Simulation summary

r²SCAN run on AcN in P63mc, no. 186 finished: shear modulus μ = 18 GPa, Young's modulus E = 50 GPa
r²SCAN run on Mg3ZnSe4 in Pmn21, no. 31 finished: shear modulus μ = 19 GPa, Young's modulus E = 52 GPa
r2SCAN+U run on Li3CrO4 in Pmn21, no. 31 finished: shear modulus μ = 35 GPa, Young's modulus E = 89 GPa
r2SCAN+rVV10 run on MgHgSe2 in I-42d, no. 122 finished: shear modulus μ = 15 GPa, Young's modulus E = 40 GPa
GGA-PBEsol run on Sc2Sn5 in Pmmn, no. 59 finished: shear modulus μ = 39 GPa, Young's modulus E = 99 GPa
r2SCAN+rVV10 run on PSe2 in P21, no. 4 finished: shear modulus μ = 9 GPa, Young's modulus E = 23 GPa
GGA-PBEsol run on Sr2Nb5O9 in P4/mmm finished: shear modulus μ = 105 GPa, Young's modulus E = 268 GPa
r²SCAN run on Y2In2S in R-3m finished: shear modulus μ = 18 GPa, Young's modulus E = 49 GPa
r²SCAN run on Y4Au3Ge in Amm2, no. 38 finished: shear modulus μ = 30 GPa, Young's modulus E = 80 GPa
r²SCAN run on K2TiSi3O9 in R3, no. 146 finished: shear modulus μ = 43 GPa, Young's modulus E = 101 GPa
r²SCAN run on Mn2FeTaO6 in R3, no. 146 finished: shear modulus μ = 63 GPa, Young's modulus E = 168 GPa
r²SCAN run on LiTi4N5 in I4/m finished: shear modulus μ = 201 GPa, Young's modulus E = 481 GPa
r²SCAN run on Zr8Al in I4/mmm finished: shear modulus μ = 40 GPa, Young's modulus E = 104 GPa
r²SCAN run on V6SiAs in Pm-3, no. 200 finished: shear modulus μ = 97 GPa, Young's modulus E = 251 GPa
r2SCAN+rVV10 run on Li3SbO4 in P2/c, no. 13 finished: shear modulus μ = 67 GPa, Young's modulus E = 164 GPa
r²SCAN run on La2PdCu3 in Fmmm, no. 69 finished: shear modulus μ = 15 GPa, Young's modulus E = 42 GPa